With the RPA on a reaction (on r²SCAN's orbitals, with some energies from r²SCAN+rVV10), we obtain for tantalum(IV) oxide in No. 71 (reaction: anode_Li) (remark: from its rivals) an average discharge voltage to a 0.05 V cutoff vs. Li metal (RPA) of 0.97 V.